Computed values

Formula & System & Method & Remark & IR intensity per cell with the field normal to the surface [km/mol] \\
\hline
α-cristobalite SiO2(101) with 4.9 single silanols per nm² & band of the bend of OH bonded to B and Hf (mixed with the bend of OH bonded to Hf and Si; the lower in wavenumber of 2 such; one mode per cell) at the reacting site after the step B-O-H* + HfCl4 → B-O-HfCl3* + HCl (earlier: BCl3 binds at O-H and loses Cl as HCl, then H2O replaces the grafted group's Cl with OH, releasing HCl (twice)), 1.6 nm² cell & PBEsol & not checked against measurements; the product may have lower forms & 22 \\